Simulation summary

AuCu (space group Pm-3m) by HISS → DOS within ~0.2 eV of E_F 0.223 states/eV per atom, average v_F 16.06 10⁵ m/s
LiIr3 (space group P4/mmm), using the Ir3Zn cell parameters by hybrid DFT (HSE06) (remark: doubtful) → DOS within ~0.2 eV of E_F 0.573 states/eV per atom
Cu2Pt2La (space group P4/mmm) by MS2 → DOS within ~0.2 eV of E_F 0.417 states/eV per atom
ZnSc2Zr (space group P4/mmm) by hybrid DFT (HSE06) → DOS within ~0.2 eV of E_F 0.701 states/eV per atom, average v_F 2.823 10⁵ m/s
AgInSn (space group Amm2) by HISS → DOS within ~0.2 eV of E_F 0.393 states/eV per atom, average v_F 10.18 10⁵ m/s
PtW (space group Pmma) by DFT (r2SCAN) → DOS within ~0.2 eV of E_F 0.586 states/eV per atom, average v_F 4.275 10⁵ m/s, directionally averaged bare plasma frequency 5.215 eV, ⟨ρλ⟩ (orientational average) 10.43 10⁻¹⁶ Ω m²
AgHfGe (space group P-6m2) by PBEsol+SOC → DOS within ~0.2 eV of E_F 0.573 states/eV per atom
TaW2MoP4 (space group P-6m2) by DFT (r2SCAN) → DOS within ~0.2 eV of E_F 0.391 states/eV per atom